Ru1 Sn4 Ti1 (space group P6222)
functional: DFT (r2SCAN)
volume: 20.6 Å3/atom

Ba1 Be2 O3 (space group P63/mmc)
functional: r2SCAN+rVV10
mass per unit volume: 4.29 g cm⁻³
cohesive energy (E_coh): 5.97 eV atom⁻¹

Mn1 Sn1 Te2 (space group I41/amd)
functional: DFT (r2SCAN)
net magnetic moment μ: 0.00 Bohr magnetons per atom

TmB2C2 (space group P4/mbm)
functional: DFT-PBE
modulus of rigidity: 125.8 GPa
modulus of elasticity in tension: 308 GPa